Calculated properties

* InNbF6 (indium niobium fluoride) [R-3]: r²SCAN+rVV10 ΔH_f -3.0 eV per atom
* LiBH4 [P213]: r2SCAN total magnetic moment per atom 0.0 μ_B/atom
* CaMgAg [Pnma]: r2SCAN mean atomic volume 25 Å3/atom
* Ca3Au5 [P-62m]: PBE crystal density 9.78 g/cm³, ΔE vs. competing phases -14 meV atom⁻¹, atomization energy per atom 3.38 eV per atom, Fermi-level density of states 0.32 per eV per atom
* SrMgSi (strontium magnesium silicide) [Pnma]: HSE06 computed minimum direct band gap 0.40 eV
* NaNbO2F2 [Pc]: G0W0 from r²SCAN minimum direct gap from r²SCAN-based G₀W₀ 5.51 eV, minimum direct gap minus fundamental gap from G0W0 on top of r2SCAN 0.03 eV
* AsPS3 [P1]: r2SCAN ε_inf 6.11
* RaPdO2 (radium palladium oxide) [Cmcm]: r2SCAN ΔH_f -1.7 eV per atom
* SnS2 (tin sulfide) [Ibam]: r²SCAN+rVV10 total magnetic moment per atom 0.0 μ_B/atom
* TaSbAs [C2/m]: r2SCAN crystal density 10.13 g/cm³, ΔE vs. competing phases 138 meV atom⁻¹, atomization energy per atom 4.74 eV per atom, Fermi-level density of states 0.05 per eV per atom
* Mg2CoMo2O5 (magnesium cobalt molybdenum oxide) [C2/m]: r²SCAN+U total magnetic moment per atom 0.0 μ_B/atom
* CsLaSe6 (cesium lanthanum selenide) [P4/nbm]: r2SCAN ΔH_f -1.0 eV per atom